Simulation summary

We ran DFT-PBEsol on Heusler Co2NbAl and found that its current polarization (j_maj − j_min)/(j_maj + j_min) is 100 %.